First-principles data

compound; space group; system; theory; mean distance to the nearest neighbour [Å]; distance between the film's outermost nuclei [Å]; shortest distance between two atoms [Å]
NiSeS; P213, #198; (001)-oriented surface, 11.3-Å-thick slab; DFT-r2SCAN; 2.282; 10.27; 2.253